CuRu in P4/mmm by DFT-LDA => electronic DOS in a window of about ±0.4 eV centered on the Fermi energy 1.253 states/eV per atom